First-principles data

LiTlCdBr4 (space group P21/m) | r²SCAN+rVV10 | ⟨q_Bader⟩(Li): 0.89 e | ⟨q_Bader⟩(Tl): 0.73 e | ⟨q_Bader⟩(Cd): 1.04 e | ⟨q_Bader⟩(Br): -0.67 e
orthorhombic YMg3Pt2 (space group Pmc21, #26) | r²SCAN | principal EFG component V_zz at the Y site: 2.91 ×10²¹ V/m² | EFG asymmetry parameter η at the Y site: 0.45
orthorhombic ScCoZn2 (space group Cmcm, #63) | r²SCAN | rigidity modulus: 30.3 GPa | Young's modulus: 82.2 GPa | Poisson's ratio ν: 0.36 | calculated density: 6.39 g/cm3 | hydrostatic bulk modulus: 91.5 GPa | Ranganathan–Ostoja-Starzewski anisotropy index: 10
monoclinic Na2Ca2ReO6 (space group C2/m, #12) | r²SCAN | net spin moment: 0.00 μB per atom
tetragonal LaMnAuGe2 (space group I-4m2, #119) | r²SCAN | reflectivity (450 nm): 51 % | reflectivity (550 nm): 50 % | reflectivity (633 nm): 45 % | reflectivity (650 nm): 45 %
CaBi6O4(AsO4)4 (space group P-1) | r²SCAN shifted to the HSE06 gap | threshold energy for direct absorption of 1 per micrometer: 4.85 eV | theoretical energy difference ΔE (absorption onset minus band gap): 0.10 eV | threshold energy for direct absorption of 10 per micrometer: 5.07 eV | direct absorption coefficient at 589 nm: 0.00 per μm | ideal PCE at 0.5 μm absorber thickness (direct transitions only): 0.0 %
rhombohedral VGa12Al6 (space group R-3, #148) | r²SCAN | formation enthalpy: 0.00 eV/atom
cubic Ba4SrFe3O12 (space group Im-3m, #229) | r²SCAN+U | first-neighbor distance r(Fe–O): 1.77 Å | first-neighbor distance r(Sr–O): 2.32 Å | first-neighbor distance r(Ba–O): 2.89 Å